{"compound": "GaN (gallium nitride)", "system": "complex of a B-for-Ga substitution and a Mn-for-Ga substitution, charge +2, spin 1, about Cs symmetry, nucleus: Ga with 4 N at 1.93 to 2.03 Å, 3.19 Å from the atom with the most spin, mean of 2 alike", "method": "DD-PBE0 on HSE06 geometries", "remark": "the isotropic part lacks core polarization", "isotropic hyperfine parameter a(⁶⁹Ga) [MHz]": 26.6, "⁶⁹Ga anisotropic hyperfine parameter b (A∥ = a + 2b) [MHz]": 2.09}